amorphous HfO2 (6.7 OH per nm²) after substitution of Cl for OH at 5.0 per nm², recoil ejection of Cl from the surface, single trajectory, Cl bonded to 3 Hf atoms of the slab and 2.01 Å lower than the highest atom, given 7.69 eV of kinetic energy along the outward normal, 1.19 nm² supercell, T = 0 K | r²SCAN molecular dynamics (remark: the fragment may still share charge with the slab where its flight was stopped; a learned potential made the glass) | chlorine height increase Δh at 8.38 fs 0.53 Å | chlorine height increase Δh at 17.32 fs 1.06 Å | chlorine height increase Δh at 26.32 fs 1.53 Å | chlorine height increase Δh at 36.82 fs 2.02 Å | chlorine height increase Δh at 48.82 fs 2.53 Å | chlorine height increase Δh at 62.32 fs 3.05 Å